DFT results

r2SCAN meta-GGA predicts that the SnIn$_{2}$HgAu$_{2}$ (01$\bar{1}$8) surface [R3m] has a surface energy per unit area of 0.60 J/m^2.
r2SCAN meta-GGA gives B$_{2}$CS [I$\bar{4}$2d] an a-axis lattice thermal conductivity at 300 K (r2SCAN, phonon BTE) of 131.54 W/m-K, a lattice thermal cond. κ$_{latt}$ ∥ b (T = 300 K, r2SCAN, Boltzmann eq.) of 131.54 W/m-K, a lattice thermal conductivity along [001] at 300 K obtained by solving the BTE with r2SCAN force constants of 146.91 W/m-K, a thermal-conductivity-weighted median phonon mean free path at 300 K from r2SCAN BTE calculations of 161.0 nm, an isotopically pure average lattice thermal conductivity at 300 K (r2SCAN, BTE) of 156.36 W/m-K and a Γ$_{4ph}$/Γ$_{total}$ of heat-carrying phonons at 300 K (r2SCAN, BTE) of 1.2 %.
r2SCAN meta-GGA predicts that the Zn$_{4}$Y$_{3}$Si$_{4}$ (114) surface [Immm] has a surface energy per unit area of 1.12 J/m^2.
r2SCAN meta-GGA predicts that Hf$_{2}$GeSb$_{3}$ [P$\bar{4}$m2] has a V/N of 22.2 Å^3/atom.
r²SCAN+rVV10 gives Bi$_{4}$RbSe$_{7}$ [C2/m] an a-axis lattice thermal conductivity at 300 K (r2SCAN, phonon BTE) of 0.44 W/m-K, a lattice thermal cond. κ$_{latt}$ ∥ b (T = 300 K, r2SCAN, Boltzmann eq.) of 1.17 W/m-K, a lattice thermal conductivity along [001] at 300 K obtained by solving the BTE with r2SCAN force constants of 0.49 W/m-K, a thermal-conductivity-weighted median phonon mean free path at 300 K from r2SCAN BTE calculations of 12.4 nm, an isotopically pure average lattice thermal conductivity at 300 K (r2SCAN, BTE) of 0.69 W/m-K and a Γ$_{4ph}$/Γ$_{total}$ of heat-carrying phonons at 300 K (r2SCAN, BTE) of 9.8 %.
r2SCAN meta-GGA predicts that Fe4DySi2 [#58] has a ΔE$_{f}$ of -0.40 eV/atom.
the Bethe-Salpeter equation for an X-ray absorption spectrum (on r²SCAN's bands) predicts that BiDy$_{3}$O$_{4}$Cl$_{4}$ [P4mm] has a BSE absorption cross-section at the first O K-edge peak of 1.96 Mb.
r2SCAN meta-GGA predicts that IrMnHf$_{2}$ [Fm$\bar{3}$m] has a ΔE$_{f}$ of -0.61 eV/atom.
r2SCAN meta-GGA predicts that Re$_{2}$YSiC [C2/m] has a net magnetic moment μ of 0.00 μB per atom.
AMSET, without screening, in r²SCAN with spin-orbit coupling gives chalcopyrite copper gallium telluride [I$\bar{4}$2d] (temperature: 600, carriers: electrons, doping: 19) an AMSET thermopower at n = 10¹⁹ cm⁻³ and T = 600 K of -259 uV/K.
r2SCAN meta-GGA predicts that SnScTh [P6$_{3}$/mmc] has a V/N of 26.1 Å^3/atom.
r2SCAN meta-GGA gives the (011) surface of AgInTeS [I212121] a surface energy per unit area of 0.28 J/m^2.
HSE06 hybrid DFT predicts that BaNa$_{2}$GeO$_{4}$ [I$\bar{4}$2m] (temperature: 300) has a c-axis lattice thermal conductivity at 300 K from the Boltzmann transport equation with HSE06 of 1.59 W/m-K.
HSE06+D3 predicts that AlGaHgSe$_{4}$ [I$\bar{4}$] has a ΔE$_{f}$ of -0.71 eV/atom.
an optimally tuned hybrid (PBE-based) predicts that ZnAl2SnP4 [I-42m] has a tuned short-range exact-exchange admixture of 24.4 % and a mean-square spread of the Wannier orbital chosen for optimal tuning of 2.94 Å².
r²SCAN+rVV10 with independent particles and HSE06's gap, where absorption reaches 1 per μm gives Ti$_{3}$GeO$_{8}$ [Cmmm] (gap: HSE06, wavelength: 589, thickness: 500) (remark: 0.64 eV above the gap) an optical absorption edge taken at α = 1 μm⁻¹ of 3.79 eV.
r²SCAN with independent particles and HSE06's gap, where absorption reaches 1 per μm gives layered lithium niobite (gap: HSE06, wavelength: 800, thickness: 500) an optical absorption edge taken at α = 1 μm⁻¹ of 2.44 eV.
anisotropic Eliashberg theory in PBEsol gives Sc$_{4}$Se$_{3}$S [Cmmm] a superconducting critical temperature T$_{c}$ (anisotropic Migdal–Eliashberg) of 1.0 K.
r²SCAN+rVV10 predicts that Y$_{5}$SbSe$_{4}$ [Immm] has a net magnetic moment μ of 0.00 μB per atom.
r²SCAN with the gap of HSE06, with independent particles predicts that ilmenite-type zinc metatitanate [R$\bar{3}$] has an optical constant k of the film at 532 nm of 0.00 and a film RI at 532 nm of 2.28.
TASK predicts that WMgLaNaO$_{6}$ [C2/m] has a theoretical direct–fundamental bandgap difference (TASK) of 0.07 eV.
Boltzmann equation in r²SCAN predicts that Sc$_{2}$O$_{2}$Se [P$\bar{3}$m1] (temperature: 300) has an orientation-averaged phonon thermal conductivity at 300 K from r²SCAN Boltzmann transport calculations of 12.30 W/m-K, a r2SCAN phonon thermal conductivity κ$_{ph}$ in the direction of poorest heat conduction at 300 K of 10.93 W/m-K, a κ$_{L}$,max/κ$_{L}$,min at 300 K (r2SCAN, BTE) of 1.19, a r2SCAN Boltzmann-equation mean phonon linewidth relative to frequency at 300 K of 1.42 % and a ratio of coherence conductivity κ$_{c}$ to total lattice thermal conductivity κ$_{L}$ at 300 K (BTE with the r2SCAN functional) of 1.24 %.
HSE06 hybrid DFT predicts that Li$_{2}$Si$_{2}$O$_{5}$ (lithium disilicate) [Ccc2] has a theoretical band gap of 7.13 eV.
r2SCAN meta-GGA predicts that B20 RuGe [P2$_{1}$3] has an effective mass of electrons of 1.89 mₑ.
r²SCAN+rVV10 gives FeTlBr$_{3}$ [Pnma] a largest atom-resolved magnetic moment of 3.51 μ_B, a spontaneous magnetization of 0.00 T and a ferromagnetic stabilization energy relative to the lowest competing magnetic order of -4 meV per magnetic atom.
r²SCAN+rVV10 gives the Pb$_{2}$ReHf$_{6}$ (10$\bar{1}$0) surface [P$\bar{6}$2m] a surface energy per unit area of 1.58 J/m^2.
HSE06, with r²SCAN's spin-orbit correction gives β-magnesium molybdate [C2/m] a theoretical band gap energy E$_{g}$ of the photodiode material of 5.20 eV.
r²SCAN+rVV10 predicts that the Ag$_{2}$Se$_{3}$ (171) surface [Fdd2] (remark: may be polar) has a surface energy per unit area of 0.40 J/m^2.
r²SCAN+rVV10 predicts that ZrInS$_{2}$ [P$\bar{3}$m1] has a ΔE$_{f}$ of -1.32 eV/atom.
Eliashberg theory (on r²SCAN's linear response, with PBEsol's spin-orbit correction) predicts that Zr$_{2}$Hf$_{5}$N$_{2}$ [C2/m] has a coherence length ξ of the defect-free superconductor from r2SCAN, with any correction for spin-orbit interaction of 27 nm, a λ⟨ω²⟩ (r2SCAN, with any SOC correction) of 371 meV² and a logarithmically averaged phonon energy ħω_log of 13.8 meV.
r2SCAN meta-GGA gives IrTi$_{3}$O [Cmcm] a modulus of elasticity in shear of 95 GPa and a modulus of elasticity of 248 GPa.
r2SCAN meta-GGA predicts that SnTi$_{9}$O$_{20}$ [C2/m] has a ΔE$_{f}$ of -3.17 eV/atom.